Simulation summary

| Compound | Space group | Case | Functional | Result |
|---|---|---|---|---|
| BeMn3O6 | R3 | - | r2SCAN | frequency of the lowest Γ-point optical mode (negative values denote imaginary frequencies) 200.8 cm-1 |
| LaYCu2S4 | P-3m1 | +1.5% biaxial strain in the (11-20) plane | PET-OMat-S+D3(BJ) (machine-learned potential) | energy relative to the unstrained structure 4.063 meV atom⁻¹; direction-averaged in-plane stress σip (positive for tension) 1.634 GPa |
| MgZnAl | I4mm | - | SCAN | formation energy per atom -0.04 eV/atom |
| Rh2Cd3AuZn6 | I4mm | - | SOGGA | formation energy per atom -0.15 eV/atom |